DFT results

Within AM05, CuRuSr2Zn6 (space group C2/m, No. 12) (remark: doubtful: it includes the strain energy of another functional's geometry) is found to have a ΔHf of -0.02 eV atom⁻¹.
CuIr3Zn4 (space group I4/mmm, No. 139) was studied in LDA (remark: doubtful: it includes the strain energy of another functional's geometry), where its ΔHf equals -0.15 eV atom⁻¹.
Within LDA, a sheet of MgMn2O8 (space group P-3m1) (1 layer) (remark: doubtful: it includes the strain energy of another functional's geometry) is found to have a ΔHf of -1.62 eV atom⁻¹.
LaMgRhSi2 (space group I-4m2, No. 119) was studied in LDA (remark: doubtful: it includes the strain energy of another functional's geometry), where its ΔHf equals -0.76 eV atom⁻¹.
Within rVV10, an ultrathin sheet of Nb2PtTe6 (space group C2/m, No. 12) (1-layer-thick film) is found to have a ΔHf of -0.22 eV atom⁻¹.
Cs2NiPdC4N4Br2 (space group I4/mmm) was studied in PBEsol, where its ΔHf equals -0.29 eV atom⁻¹.
Within r2SCAN, Cu2GaTi (space group Fm-3m, No. 225) is found to have a ΔHf of -0.27 eV atom⁻¹.
Within PBEsol, N2ScY (space group Pmmm, No. 47) is found to have a ΔHf of -1.93 eV atom⁻¹.
Within HSE06, Hf6AlAs2 (space group P-62m) is found to have a ΔHf of -0.72 eV atom⁻¹.
Within HSE06, AgInSiSe4 (space group I-4) is found to have a ΔHf of -0.54 eV atom⁻¹.
Within r2SCAN-L, Zr4IrGa (space group I422) (remark: doubtful: it includes the strain energy of another functional's geometry) is found to have a ΔHf of -0.57 eV atom⁻¹.
B6TaW2 (space group R-3m, No. 166) was studied in MS-PBEl, where its ΔHf equals -0.23 eV atom⁻¹.
HfS3Se3Zr2 (space group R3, No. 146) was studied in LDA (remark: doubtful: it includes the strain energy of another functional's geometry), where its ΔHf equals -1.59 eV atom⁻¹.
Zr2Se3Te (space group Cc) was studied in r2SCAN+rVV10 (remark: doubtful: it includes the strain energy of another functional's geometry), where its ΔHf equals -1.43 eV atom⁻¹.
Within optPBE-vdW, Cu3Si2Sr (space group P6_3/mmc, No. 194) (remark: doubtful: it includes the strain energy of another functional's geometry) is found to have a ΔHf of -0.19 eV atom⁻¹.
AgSc6Te2 (space group P-62m, No. 189) was studied in rMS-RPBEl (remark: doubtful: it includes the strain energy of another functional's geometry), where its ΔHf equals -0.64 eV atom⁻¹.
Fe2OsRuSn2Zr2 (space group P-42m, No. 111) was studied in PET-OMat-S (machine-learned potential), where its ΔHf equals -0.30 eV atom⁻¹.
Within rMS-RPBEl, Br2Cs2I4U (space group I4/mmm, No. 139) (remark: doubtful: it includes the strain energy of another functional's geometry) is found to have a ΔHf of -1.28 eV atom⁻¹.
Al6HfTi4Zr3 (space group Imm2, No. 44) was studied in r2SCAN, where its ΔHf equals -0.47 eV atom⁻¹.
Ta5W3 (space group P4/mmm) was studied in SevenNet-l3i5 (machine-learned potential), where its ΔHf equals -0.11 eV atom⁻¹.
Within SevenNet-l3i5 (machine-learned potential), Ni6RhW (space group I4/mmm, No. 139) is found to have a ΔHf of -0.03 eV atom⁻¹.
Bi2CdSn (space group I-42d, No. 122) was studied in r2SCAN+SOC (remark: doubtful: it includes the strain energy of another functional's geometry), where its ΔHf equals 0.05 eV atom⁻¹.
Within vdW-DF2, Zr8Sn2C4SbAs (space group Imm2) (remark: doubtful: it includes the strain energy of another functional's geometry) is found to have a ΔHf of -0.72 eV atom⁻¹.
Within HSE06, Ag2HgGeS2Se2 (space group Fmm2) is found to have a ΔHf of -0.30 eV atom⁻¹.